optB86b-vdW gives cubic BaHg (Pm-3m) a formation enthalpy of -0.6 eV atom⁻¹.
DFT (r2SCAN) gives orthorhombic YFeO3 (Pnma) a bulk modulus K of 193 GPa.